DFT results

transition-state theory on r2SCAN+rVV10 run on clean TiN (100) facet, reaction [C5H8N]* + Ru(tmm)(CO)3 → [C5H8N]Ru(tmm)(CO)2* + CO (Ru(tmm)(CO)3 = tricarbonyl(trimethylenemethane)ruthenium) at a full inhibitor layer of pentanenitrile (bound by BuCN → C5H8N* + ½ H2; 2.8 per nm²), 1.78 nm² cell, gas at 10 Pa (remark: not checked against measurements; with estimated vibrations) finished: log10 of the reverse rate constant in s⁻¹ at 250 °C = 10.0, log10 of the reaction probability at 250 °C = -16.3